Within dielectric-dependent r2SCAN hybrid on r2SCAN geometries, V on Si's site at the C core of the basal 30° Shockley partial in SiC (P63mc) (4H polytype, Burgers vector 1/3⟨1-100⟩, line along ⟨11-20⟩, glide plane (0001), core structure: glide set, with its core atoms paired along the line, one defect per 12.3 Å of line) (remark: the same calculation in r2SCAN missed its lab check in Si) is found to have an E_b to the dislocation (q = 0, E_b > 0 attractive) of 0.77 eV.
Within r2SCAN on PBEsol geometries, Ge on Mo's site at the 1/2⟨111⟩ 71° mixed dislocation in Mo (Im-3m) (Burgers vector 1/2⟨111⟩, line along ⟨111⟩, glide plane (110), one defect per 8.1 Å of line) (remark: this method missed its lab check in other metals) is found to have a defect–dislocation binding energy, positive for attraction of 0.92 eV.